Calculated properties

compound	space group	case	functional	remark	surface formation energy [J m⁻²]
hexagonal Au2Cu3In(10-10) slab	P-62m	film thickness 17.0 Å	PET-OMat-S (machine-learned potential)	doubtful: the cells may differ in a second way, such as a distortion that only some of them made, so their differences needn't come from the stated change	0.82
tetragonal Sr5AgZn4(1 1 0) slab	P4/mmm	film thickness 8.1 Å	PET-OMAD-S (machine-learned potential)	-	0.48
rhombohedral Hf2AlN(11-20) slab	R-3m	film thickness 7.9 Å	SOGGA	doubtful: it includes the strain energy of another functional's geometry	2.28
hexagonal Sr2Mg6Sn3(10-10) slab	P-62m	film thickness 7.5 Å	vdW-DF2	doubtful: it includes the strain energy of another functional's geometry	0.55
HfPd2Ag	P4/mmm	(110) surface, 9.6 Å film	DFT (LDA)	doubtful: it includes the strain energy of another functional's geometry	1.79
CaIr4Si2	P42/mnm	(001) surface, 3.8 Å film	PET-OMat-S (machine-learned potential)	-	1.84
orthorhombic Zr3Fe(1 0 0) slab	Cmcm	film thickness 8.1 Å	DFT-PBEsol	-	1.97
trigonal HfTa3C2As2(11-20) slab	P3m1	film thickness 5.0 Å	DFT-r2SCAN	-	2.35